Computed values

## intermetallic BaSr2Ca4(11-20) surface in #156, slab thickness = 6.0 Å
PBEsol results
E_vac − E_F: 2.65 eV

## Mn2GaGe in I4mm
HSE06 results
remark: doubtful: it includes the strain energy of another functional's geometry
E_form: 0.07 eV/atom

## Mg4CoRh3Si2 (magnesium cobalt rhodium silicide) in #38
MACE-MPA-0 (machine-learned potential) results
bulk elastic modulus: 107 GPa

## ScTiP (scandium titanium phosphide) in #129, (100) surface plane, slab thickness = 13.0 Å
rev-vdW-DF2 results
E_vac − E_F: 3.92 eV

## CsAgBiCl6 in C2
r²SCAN results
a: 7.209 Å
b: 11.80 Å
c-axis lattice parameter: 7.676 Å
crystallographic density D_x: 3.375 g/cm³
⟨d_NN⟩: 2.634 Å
interaxial angle β in the conventional cell: 93.58 deg

## Sr2CuO2At in #166, substitutional Cd on the Cu site, 1 out of 4
r²SCAN+rVV10 results
net spin magnetisation per cell: 1 μ_B
maximum local spin moment: 0.176 μ_B

## intermetallic Ca2Ag in #62
PET-OMAD-S (machine-learned potential) results
shear modulus (VRH average): 12.17 GPa
Hill-averaged Young's modulus: 31.44 GPa
ν (Hill average): 0.291
aggregate compressional wave velocity V_P: 3.558 km/s
polycrystalline transverse sound velocity: 1.930 km/s
Debye temperature Θ_D from the average sound velocity: 202.3 K

## Ba2AuSb (barium gold antimonide), (110) slab, film thickness ~12 Å, plane indexed on the ordered lattice
sX-LDA results
calculated band gap E_g: 0.52 eV

## In2BNP2 in P3m1, Si substituting for B, 1 in 4
r²SCAN results
remark: doubtful: it includes the strain energy of another functional's geometry
substitution energy E_sub: -0.46 eV

## Sr3La4O9 in R3
HSE06 results
calculated band gap E_g: 4.60 eV

## cadmium stannate (Cd2SnO4) in #12, (100) surface plane, slab thickness = 10.0 Å
LDA results
γ_surf: 0.83 J m⁻²

## NbFeIrAl in F-43m, (110) surface, 6.4 Å film
r²SCAN results
average DOS within approximately ±0.2 eV of the Fermi level: 0.627 states/eV per atom
degree of spin polarisation around E_F: -13.54 %
maximum local spin moment: 2.671 μ_B

## In5GaSe3S3 in P3m1
r²SCAN+rVV10 results
calculated max. energy gap near E_F: 1.061 eV
calculated energy gap between occupied and unoccupied states: 1.061 eV

## intermetallic Hf3Mn2Ir in #123, substitutional Cr on the Mn site, 1 out of 8
PBEsol results
average DOS within approximately ±0.4 eV of the Fermi level: 0.805 states/eV per atom
degree of spin polarisation around E_F: -27.62 %
net spin magnetisation per cell: 3.291 μ_B
maximum local spin moment: 1.545 μ_B

## Cd9Hg6Te2Se13 in Cm, far pair
MS0 results
remark: doubtful: it includes the strain energy of another functional's geometry
E(pair) − E(isolated defects): -0.202 eV

## ScTi4In5 in P4/mmm, (101) surface, 11.9 Å film
optPBE-vdW results
remark: doubtful
average DOS within approximately ±0.2 eV of the Fermi level: 0.910 states/eV per atom
degree of spin polarisation around E_F: 18.83 %
maximum local spin moment: 1.053 μ_B